Computed values

r2SCAN+rVV10//rev-vdW-DF2 gives SiBrCl2(ads) → SiBrCl(ads) + Cl(ads) on Si-terminated Mo5Si3(110) (remark: the same calculation in rev-vdW-DF2 missed its lab check) an activation barrier from the adsorbed reactant of 0.33 eV. r2SCAN+rVV10 gives an O atom (bonded to C and Ta; accepting an H bond from O; one of 5 alike) of intact adsorbed Ta(OMe)5 on low-cristobalite SiO2 (101) facet terminated by single silanols at 4.9/nm² (0.61 nm⁻² coverage) a bond length O-C of 1.42 Å, a bond length O-Ta of 1.97 Å, a hydrogen-bond length from H to its acceptor (accepted from O) of 1.57 Å and a height above the adsorbate-free surface's top heavy atom of 1.6 Å. rev-vdW-DF2 predicts that an ordered monolayer of the sulfonic acid C12H26O3S (R-SO3H → RSO3* + ½ H2, R = dodecyl) on clean Ir(111) (areal density 4.49 nm⁻², 2-molecule supercell) (remark: this kind of calculation missed its lab check) has a monolayer thickness (from the uncoated surface's top atom to the molecules', not counting H) of 15.2 Å. LAK on r2SCAN geometries gives an In atom (neighbours O at 2.08, 2.10, 2.14, 2.14 and 2.45 Å; nearest metal Ga at 2.99 Å; 2.11 Å from the defect) at an O vacancy (charge +2; the missing O was bonded to 2 In and 1 Ga; nearest metals In at 2.1 Å, Ga at 2.2 Å, In at 2.5 Å, In at 2.9 Å and In at 3.1 Å) in In-Ga-O in the amorphous phase (In:Ga at. ratio 1:2) (remark: such values missed their lab check, which had only other elements; a learned potential made the glass; includes a lasting rearrangement of the glass) a quadrupole coupling C_Q of ¹¹⁵In of 348 MHz and a field-gradient asymmetry η of 0.15. LDA gives Ga-V co-doped m-HfO2 (P21/c), 9.38 cat% Ga and 9.38 cat% V (fully relaxed, single Hf26Ga3V3O64 SQS) (remark: not checked against measurements) a mean optical permittivity of 5.36. r2SCAN+rVV10 gives Nd-doped layered hexagonal GaN (25% of cation sites, layers held flat) (fully relaxed, single Ga36Nd12N48 SQS) a mean Bader charge of Ga of 1.62 e, a mean Bader charge of Nd of 1.89 e and a mean Bader charge of N of -1.68 e. HSE06 on r2SCAN+rVV10 geometries gives polar orthorhombic (Pca21) HfO2 with Y on 6.25% of the cation sites and W on 3.12% of the cation sites (0 GPa, one Hf29Y2WO64 quasirandom supercell, lowest of the unconstrained ferroelectric switching paths found, 32 formula units) (remark: not checked against measurements) a switching barrier of 43.2 meV per formula unit. transition-state theory with Eckart tunneling on PBE0-D3(BJ)//ωB97X-D3(BJ) gives Rh(hfac)(CO)2(g) + HCOOH(g) → Rh(HCOO)(CO)2(g) + Hhfac(g) (Hhfac: hexafluoroacetylacetone (enol), hfac: hexafluoroacetylacetonate) (remark: the same calculation in ωB97M-V missed its lab check on rates; part of the path wasn't followed, so the barrier may be higher) a log10 of the rate constant in cm³ molecule⁻¹ s⁻¹ (100 °C, high-pressure limit) of -16.5, a log10 of the rate constant in cm³ molecule⁻¹ s⁻¹ (200 °C, high-pressure limit) of -15.9, a log10 of the rate constant in cm³ molecule⁻¹ s⁻¹ (300 °C, high-pressure limit) of -15.5 and a log10 of the rate constant in cm³ molecule⁻¹ s⁻¹ (400 °C, high-pressure limit) of -15.2. r²SCAN gives a Ga atom (bonded to 5 O; 3.77 Å from the defect) at an O vacancy with one H 3.7 Å away (charge -1; as H on metal; the missing O was bonded to 4 In; the metals nearest to the vacant site are Ga at 1.7 Å, In at 1.7 Å, In at 1.8 Å, In at 3.2 Å and Zn at 3.6 Å) in amorphous In-Ga-Zn oxide (In:Ga:Zn = 4:1:1) (remark: such values missed their lab check; a learned potential made the glass; it may ionize in a larger cell; metals trap two of the electrons, and in HSE06 such forms are almost never as stable as charge +1) a quadrupole coupling C_Q of ⁷¹Ga of -15.1 MHz and a field-gradient asymmetry η of 0.43. r2SCAN on r2SCAN+rVV10 geometries gives the reaction W-O + HCl → W-Cl + H-O of one molecule with one W-O bond in glassy WO3 (at one 1.7 Å bond picked for a low transition state, with the attacked W bonded to 5 O, and the leaving O to 1 W) (remark: barely checked against measurements; a learned potential made the glass; other bonds change too; its cells are open ones, with large voids; probably about 0.2 eV too low, to judge by coupled cluster on molecules; the search is unsure in glasses with a metal; the attacked bond doesn't fully break) a transition-state energy (relative to the free gas and the empty glass) of 0.02 eV and an activation barrier (from the molecule's lowest state beside the bond) of 0.24 eV. HISS gives the point defect O_i in tetragonal rutile SnO2 (total magnetization (μB): 1 for q = +1, 0 for q = 0) (remark: such barriers missed their lab check, and real ones can be far lower) a classical capture barrier from the configuration-coordinate curves (electron capture at charge +1) of 0.07 eV, a Marcus capture barrier (electron capture at charge +1) of 0.08 eV, a classical capture barrier from the configuration-coordinate curves (hole capture at charge 0) of 0.00 eV and a Marcus capture barrier (hole capture at charge 0) of 0.01 eV. harmonic transition-state theory on optB88-vdW//rev-vdW-DF2 predicts that the reaction hfac* → CF2C(O)CHC(CF3)O* + F* on Al/Cu-terminated η2-CuAl(001) (axes b < c < a) (hfac: hexafluoroacetylacetonate) (remark: the same calculation in rev-vdW-DF2 missed its lab check on barriers) has a log10 of the forward rate constant in s⁻¹ (200 °C) of 12.7, a log10 of the forward rate constant in s⁻¹ (300 °C) of 12.7, a log10 of the forward rate constant in s⁻¹ (400 °C) of 12.7 and a log10 of the backward rate constant in s⁻¹ (300 °C, per site at unit coverages) of -5.4. HSE predicts that Al_Si near the SiO2/Al0.25Ga0.75N polar-face interfaces (a-SiO2/Al0.25Ga0.75N(000-1) N-face, interface 2, 1.3 Å into the a-SiO2, site bonded to 1 N and 3 O) (remark: one site in one model; this method missed its lab check; includes rebonding) has a vertical level above valence band of Al0.25Ga0.75N (charge 0 to -1) of 2.75 eV, a relaxation energy after the vertical transition (charge 0 to -1) of 1.93 eV and a mass-weighted displacement ΔQ between the charge states (0/-1) of 11.0 amu^½ Å. HSE predicts that V_O-Ca_Al in alpha-Al2O3 (charge 0, spin 1/2, about C1 symmetry, nucleus: Ca with 5 O at 2.09 to 2.44 Å, part of the defect, 3.03 Å from the atom with the most spin) has a quadrupole coupling eQVzz/h of ⁴³Ca of -4.60 MHz, a field-gradient asymmetry η of 0.56, a net spin on the atom (in its Voronoi cell) of 0.185 electrons, a net s spin on the atom (in its PAW sphere) of 0.036 electrons, a net p spin on the atom (in its PAW sphere) of 0.012 electrons and a net d spin on the atom (in its PAW sphere) of 0.044 electrons. DD-RSH-CAM gives Se on O's site in Dy2O3 (space group Ia-3) a distance from the Se atom to its nearest neighbour, O (charge +6) of 1.67 Å, a displacement of the Se atom from the lattice site (charge +6) of 2.40 Å, a distance from the Se atom to its nearest neighbour, O (charge +4) of 1.74 Å, a displacement of the Se atom from the lattice site (charge +4) of 2.01 Å, a distance from the Se atom to its nearest neighbour, O (charge +2) of 1.82 Å and a displacement of the Se atom from the lattice site (charge +2) of 1.37 Å. RPBE gives boundary diffusion of S in hcp Ru along the (10-12)[1-210] symmetric tilt boundary (remark: the same calculation in r2SCAN missed its lab check) a migration barrier of the pair of substitutional S and a vacancy on Ru sites (along [1-210]) of 1.70 eV, a migration barrier of the pair of substitutional S and a vacancy on Ru sites (along [10-1-1]) of 2.30 eV, a migration barrier of the S interstitial or interstitialcy (along [1-210]) of 0.93 eV and a migration barrier of the S interstitial or interstitialcy (along [10-1-1]) of 3.11 eV.